DFT results

| crystal | case | theory | remark | change in transition-state energy from the clean surface, with both energies relative to the gas [eV] |
|---|---|---|---|---|
| reaction Ru(CH2CHCHCH2)(PhEt)* → Ru(CH2CHCHCH)(PhEt)* + H* on Ru(0001) precovered with 1.3 PhEt per nm² | 1.59 nm² cell, PhEt: ethylbenzene | optB88-vdW//rev-vdW-DF2 | the same calculation in rev-vdW-DF2 missed its lab check on clean surfaces' barriers | 0.75 |